DFT (r2SCAN) predicts that ScNiZn11 (C2/m, monoclinic) has a reflection dip wavelength λ_dip of 540 nm and a reflectivity at the dip wavelength of 55 %.
DFT (r2SCAN) predicts that La4PdAgAu2 (R-3m, rhombohedral) has a reflection dip wavelength λ_dip of 700 nm and a reflectivity at the dip wavelength of 50 %.
DFT (r2SCAN) predicts that Ag2Au (Cmcm, orthorhombic) has a reflection dip wavelength λ_dip of 420 nm and a reflectivity at the dip wavelength of 37 %.
DFT (r2SCAN) gives ScHf3 (Pmmn, orthorhombic) a reflection dip wavelength λ_dip of 660 nm and a reflectivity at the dip wavelength of 48 %.
DFT (r2SCAN) gives Y4Ni2SnGe4 (C2/m, monoclinic) a reflection dip wavelength λ_dip of 470 nm and a reflectivity at the dip wavelength of 44 %.
DFT (r2SCAN) predicts that Sr3Ir4Ga4 (I-43m, cubic) has a reflection dip wavelength λ_dip of 410 nm and a reflectivity at the dip wavelength of 23 %.
DFT (r2SCAN) gives Ca4ZrNb3N8 (R-3m, rhombohedral) a reflection dip wavelength λ_dip of 710 nm and a reflectivity at the dip wavelength of 9 %.
DFT (r2SCAN) gives PtInSb (P4/nmm) a reflection dip wavelength λ_dip of 510 nm and a reflectivity at the dip wavelength of 47 %.